Simulation summary

Formula & System & Theory & Remark & Result \\
\hline
amorphous SiOCN with 11 at.% H (Si₄₀O₄₀N₁₈C₁₀H₁₄ model) & reaction Si-O + HF → Si-F + H-O of one molecule with one Si-O bond, one 1.64 Å bond chosen for a low-energy final state, first coordination shell 3 O + 1 C around the attacked Si and 2 Si around the leaving O, whose bond angle is 144° & r²SCAN on r²SCAN+rVV10 geometries & the same calculation in r2SCAN+rVV10 missed its lab check on reaction energies; the glass is a bond-switching model & net reaction energy E_rxn (reference: molecule in vacuum and empty glass matrix, negative values favorable) -1.29 eV \\
the gas-phase reaction Ru(chd)(CO)2 + Si(CH3)(OSiH3)3 → Ru(Si(OSiH3)3)(CH3)(chd)(CO)2 & second reactant: a molecular model of a methyl; surface modeled: a low-k organosilicate; chd: 1,3-cyclohexadiene & ωB97M-V//ωB97X-D3(BJ) & not checked against measurements & enthalpy change from reactants to products at 298 K -15.1 kJ/mol; reaction Gibbs energy ΔrG at 100 °C and 1 bar 63.3 kJ/mol; reaction Gibbs energy ΔrG at 200 °C and 1 bar 84.6 kJ/mol; reaction Gibbs energy ΔrG at 300 °C and 1 bar 105.8 kJ/mol; reaction Gibbs energy ΔrG at 400 °C and 1 bar 126.9 kJ/mol \\